Compound, Case, Functional, Remark, "ΔBE (Al 2p, same atom, with defect minus without) [eV]"
amorphous-Al2O3/β-Ga2O3(-201) stack, Al atom (bonded to 5 O at 1.77 to 1.91 Å; 1.7 Å from the defect's centre; 4.1 Å into the amorphous Al2O3 from the interface) at an O vacancy (charge +2; 2.6 Å into the amorphous Al2O3 from the interface) in a stack, r²SCAN ΔSCF on HSE06 geometries, atoms' shifts narrowly missed their lab check; one small model of the interface; the glass has partly ordered; includes a wider rearrangement of the stack; the frozen core made Al's shifts 12% off in test molecules, 1.15